First-principles data

Within HSE06+D3, rhombohedral GaSCl (R3m) is found to have a unit-cell edge length a of 3.644 Å, a c of 18.72 Å, a mass density of 3.175 g cm⁻³, an average distance from each atom to its closest neighbor of 2.186 Å and a shortest Ga–X distance (X any atom) of 2.119 Å. Within r²SCAN, orthorhombic Ta3VCo2 (Fmm2) (ε_[001] = +1.5%, uniaxial) is found to have a unit-cell edge length a of 4.895 Å, a b of 8.384 Å, a c of 8.583 Å, a mass density of 13.42 g cm⁻³, an average distance from each atom to its closest neighbor of 2.521 Å and a min. Co–1NN distance of 2.448 Å.